{"compound": "AlN (aluminum nitride)", "system": "Sc-for-Al substitution next to a Zr-for-Al substitution, charge -1, spin 1, about Cs symmetry, nucleus: Al with 4 N at 1.80 to 1.91 Å, 3.2 Å from the atom with the most spin, mean of 2 alike", "method": "HSE06 hybrid DFT", "e²qQ/h of ²⁷Al [MHz]": -4.50, "η_Q": 0.83, "N↑ − N↓ in the atom's Voronoi cell [electrons]": 0.013, "net s-electron spin within the atom's projector augmented-wave sphere [electrons]": 0.002, "integrated p spin density inside the atomic PAW sphere [electrons]": 0.004, "d-orbital spin population in the atom's PAW sphere [electrons]": 0.002}
{"compound": "α-alumina", "space_group": "#167", "system": "Y-for-Al substitution next to an Y-for-Al substitution, charge +2, spin 1, about C1 symmetry, nucleus: Al with 6 O at 1.83 to 1.98 Å, 1.87 Å from the atom with the most spin", "method": "PBEsol on HSE06 geometries", "e²qQ/h of ²⁷Al [MHz]": -2.34, "N↑ − N↓ in the atom's Voronoi cell [electrons]": -0.004}